Calculated properties

When the (100) surface plane of Sr$_2$Ti$_2$As$_2$OF$_2$ (space group I4/mmm) (8.0 Å film) is calculated with HSE06 (remark: doubtful: this k-mesh is coarse for a metal), the ionisation energy is 2.7 eV.
When a (100) film of rubidium indium iodide RbIn$_4$I$_5$ (about 11 Å thick ({310} on the underlying cubic axes), with Au for the outermost In) is calculated with LDA, the ionisation energy is 5.1 eV.